First-principles data

## O3-type sodium chromium disulfide
WC results
theoretical maximum bandgap in the neighbourhood of the Fermi energy: 1.048 eV
theoretical energy gap between occupied and unoccupied states: 1.048 eV

## Ca2SnPBr3 in P4/mmm, no. 123
PBEsol results
formation energy from the elements: -1.41 eV/atom

## marcasite-type copper diselenide (010) surface, 12.5-Å-thick slab
PBEsol results
E_vac − EF: 5.16 eV

## TiCrC2 (10-10) surface in R-3m, no. 166, 4.3-Å-thick slab
r2SCAN results
remark: doubtful
E_vac − EF: 4.25 eV

## In5P3Sb2 (11-20) surface in R3m, no. 160, 4.3-Å-thick slab
r2SCAN+D4 results
ionization potential: 5.32 eV

## InGa3Sb4 (11-20) surface in R3m, no. 160, 6.7-Å-thick slab
PBE results
ionization potential: 4.60 eV

## sodium bismuth sulfide (11-20) surface in R-3m, no. 166, 6.1-Å-thick slab
PBEsol results
electron affinity: 4.01 eV

## 6R-calcium disilicide, Ga atom occupying a Si lattice site (site 1 of 2), 1 out of 16
PET-OMat-S (machine-learned potential) results
substitution energy: -0.14 eV

## CaSb2, (010) film, about 9 Å thick
PBEsol results
E_vac − EF: 3.83 eV

## TaRuN in P4/nmm, no. 129, neutral Ta-site vacancy, 24-atom simulation cell, with respect to the elemental phases
PBEsol results
remark: doubtful: it includes the strain energy of another functional's geometry
defect formation energy: 1.89 eV

## ZrSn2S3Se3 in Cm, sheet, 1 layer
rev-vdW-DF2 results
remark: doubtful
ionization potential: 6.01 eV

## Mg2SSe in R3m, no. 160
r2SCAN results
lattice constant a: 4.096 Å
unit-cell edge length c: 20.10 Å

## β-nickel diarsenide (100) surface, 9.3-Å-thick slab
r2SCAN results
E_vac − EF: 4.85 eV

## Al2PAs in Cm, Cd substituting for Al (next to 1 As and 3 P), under -3.6% of biaxial strain in the (11-20) plane ({110} on the underlying cubic axes), 1 in 18
PBEsol results
lattice constant a: 6.581 Å
unit cell dimension b: 4.087 Å
unit-cell edge length c: 6.583 Å
mean distance between the dopant and its 4 nearest neighbours: 2.513 Å
volume change per atom: 0.950 %

## PtAuIn4 (11-20) surface in R-3m, no. 166, 4.6-Å-thick slab
PBE results
avg. NN distance rNN: 2.787 Å
film thickness measured between the outermost atomic centers: 2.616 Å
separation of the closest pair of atoms: 2.751 Å

## Ge2SeTe (010) surface in Cm, no. 8, 6.1-Å-thick slab
PBEsol results
γ_surf: 0.45 J/m²